1. monoclinic TaVO5 (#6): BLYP (remark: doubtful: it includes the strain energy of another functional's geometry) formation enthalpy -2.67 eV atom⁻¹
2. orthorhombic BiSbN2Cl2 (#65), pressure: 1.5 GPa: PBE V/N 19.8 Å^3/atom
3. trigonal Ti2HfCN2 (#156), biaxially strained by +1.2% in the (0001) plane: PBEsol unit cell dimension a 3.119 Å, unit-cell edge length c 7.431 Å, density 8.334 g cm⁻³, average nearest-neighbor distance ⟨dNN⟩ 2.165 Å, minimum distance from C to its nearest neighbors 2.169 Å, longest C–neighbour distance in the first coordination sphere 2.227 Å
4. GeSiCSn (Pmm2): optB88-vdW formation enthalpy 0.50 eV atom⁻¹
5. PbLaAlO4 (I4mm): r2SCAN (remark: without LO-TO splitting) highest phonon wavenumber at q = 0 (without LO–TO splitting) 638 1/cm
6. TiTaC2 (Pmmn), +3% shear strain between [001] and [100]: PBEsol DOS within ~0.2 eV of EF 0.300 states/eV per atom, ΔE vs. the undeformed cell 7.948 meV atom⁻¹, shear stress 8.007 GPa
7. orthorhombic HfNb3N4 (#25), biaxially strained by -0.75% in the (010) plane: PBEsol V/N 10.5 Å^3/atom
8. rhombohedral Al2TeSe (#160): optB88-vdW (remark: doubtful) conduction-band effective mass 0.44 m_e